Calculated properties

When trigonal CrBaAsO6 (P312, #149) (600 K) is calculated with r2SCAN+U, the frequency below which heat is carried (50%) is 59 cm-1 and the frequency below which heat is carried (90%) is 227 cm-1.
When gallosilicate sodalite Ga3Na4Si3O12Cl (600 K) is calculated with DFT (r2SCAN), the frequency below which heat is carried (50%) is 39 cm-1 and the frequency below which heat is carried (90%) is 77 cm-1.